{"compound": "Ag2SiSe3", "space_group": "Cmc21, No. 36", "system": "(100) slab", "method": "DFT (r2SCAN)", "ionisation energy [eV]": 5.67}
{"compound": "strontium chromium oxide (Sr5Cr5O14)", "space_group": "Cm, No. 8", "method": "DFT (r2SCAN)", "volumetric mass density [g/cm³]": 5.10, "ΔE vs. competing phases [meV per atom]": 6, "E_coh per atom [eV/atom]": 5.48, "DOS at the Fermi level [per eV per atom]": 0.36}
{"compound": "beryllium telluride (BeTe)", "space_group": "F-43m, No. 216", "method": "r²SCANh", "total magnetic moment per atom [μ_B/atom]": 0.00}
{"compound": "Rb4PbP2Se8", "space_group": "Ibam, No. 72", "measured": "Rb4PbP2Se8 (orthorhombic): band gap 2.22 eV", "method": "hybrid DFT (HSE06)", "theoretical Eg [eV]": 2.65}